r2SCAN with semicore states run on a-In–Ga–Zn–O with cation ratio In:Ga:Zn = 2:3:1, O atom (bonded to 1 In and 2 Ga at 1.84 to 2.08 Å), pristine structure from quench run 7 (remark: such values missed their lab check; a learned potential made the glass) finished: ¹⁷O C_Q = 5.23 MHz
DFT (r2SCAN) run on amorphous indium zinc oxide with an atomic In:Zn ratio of 1:5, O atom (bonded to 4 Zn; 2.84 Å from the defect) at an O vacancy (charge +2; the missing O was bonded to 1 In and 3 Zn; nearest metals Zn at 2.4 Å, Zn at 2.5 Å, Zn at 2.7 Å, Zn at 3.1 Å and In at 3.1 Å) (remark: such values missed their lab check; a learned potential made the glass; includes a lasting rearrangement of the glass) finished: ¹⁷O C_Q = -2.66 MHz, EFG asymmetry parameter η = 0.43
LAK on r2SCAN geometries run on amorphous indium gallium oxide with an atomic In:Ga ratio of 1:2, O atom (bonded to 1 In and 2 Ga; 2.75 Å from the defect) at interstitial H (charge -1; as a hydroxyl; nearest metals Ga at 2.4 Å, In at 2.6 Å, Ga at 2.7 Å, Ga at 2.8 Å and Ga at 3.1 Å) (remark: such values missed their lab check; a learned potential made the glass; metals trap two of the electrons, and in HSE06 such forms are almost never as stable as charge +1; includes a lasting rearrangement of the glass) finished: ¹⁷O C_Q = 4.86 MHz
LAK on r2SCAN geometries run on amorphous gallium zinc oxide with an atomic Ga:Zn ratio of 2:1, O atom (bonded to 3 Ga; 3.10 Å from the defect) at an O vacancy (charge +2; the missing O was bonded to 2 Ga and 2 Zn; nearest metals Ga at 2.1 Å, Ga at 2.3 Å, Zn at 2.4 Å, Zn at 2.7 Å and Ga at 3.6 Å) (remark: such values missed their lab check; a learned potential made the glass; the sign means little, as η is near 1) finished: ¹⁷O C_Q = 3.73 MHz
LAK on r2SCAN geometries run on a-In–Ga–Zn–O with cation ratio In:Ga:Zn = 5:1:3, O atom (bonded to 1 In, 1 Ga and 1 Zn; 3.99 Å from the defect) at interstitial H (charge +1; as a hydroxyl; nearest metals Zn at 2.3 Å, Zn at 2.4 Å, Zn at 2.6 Å, In at 2.8 Å and Zn at 3.0 Å) (remark: such values missed their lab check; a learned potential made the glass) finished: ¹⁷O C_Q = 5.45 MHz
DFT (r2SCAN) run on a-In–Ga–Zn–O with cation ratio In:Ga:Zn = 2:1:3, O atom (bonded to 2 In and 1 Ga; to 2 In, 1 Ga and 1 Zn without the defect; 1.72 Å from the defect) at interstitial H (charge +1; as a hydroxyl; nearest metals In at 2.6 Å, Ga at 2.6 Å, In at 2.7 Å, In at 3.1 Å and In at 3.2 Å) (remark: such values missed their lab check; a learned potential made the glass; includes a lasting rearrangement of the glass; the sign means little, as η is near 1) finished: ¹⁷O C_Q = -3.75 MHz, EFG asymmetry parameter η = 0.90
HSE06 on r2SCAN geometries run on amorphous gallium zinc oxide with an atomic Ga:Zn ratio of 1:5, O atom (neighbours Zn at 1.97 Å (which has 4 O), Zn at 2.00 Å (3 O), Zn at 2.06 Å (4 O), Zn at 2.16 Å (4 O); 1.76 Å from the defect) at an O vacancy holding one H (charge -1; as H on metal; the missing O was bonded to 1 Ga and 3 Zn; nearest metals Ga at 1.7 Å, Zn at 1.8 Å, Zn at 2.3 Å, Zn at 2.6 Å and Zn at 3.1 Å) (remark: such values missed their lab check; a learned potential made the glass; it may ionize in a larger cell; metals trap two of the electrons, and in HSE06 such forms are almost never as stable as charge +1; the sign means little, as η is near 1) finished: ¹⁷O C_Q = 1.59 MHz, EFG asymmetry parameter η = 0.94
DFT (r2SCAN) run on a-In–Ga–Zn–O with cation ratio In:Ga:Zn = 1:4:1, O atom (bonded to 2 Ga and 1 Zn; 3.78 Å from the defect) at an O vacancy holding two H (charge +2; as one H on metal and a hydroxyl; the missing O was bonded to 1 In, 1 Ga and 1 Zn; nearest metals Ga at 2.0 Å, In at 2.2 Å, Zn at 2.2 Å, Ga at 3.2 Å and Ga at 3.8 Å) (remark: such values missed their lab check; a learned potential made the glass; the sign means little, as η is near 1) finished: ¹⁷O C_Q = 5.43 MHz, EFG asymmetry parameter η = 0.93